Simulation summary

Q: What does PET-MAD, on structures that it relaxed and DFT didn't give for the (110) surface of Ba$_4$ZnO (P4/nmm, no. 129) (remark: on (110), N next to Ba, H to O)?
A: The dissociative adsorption energy of NH$_3$ with fragments on neighboring sites, relaxed and evaluated with a machine-learned potential is -0.35 eV.